Crystal	Symmetry	Functional	Remark	ΔEf [eV atom⁻¹]
tetragonal InRh3Mg2	#123	MS1	doubtful: it includes the strain energy of another functional's geometry	-0.50
rhombohedral Y3La2	#166	vdW-DF2	-	0.02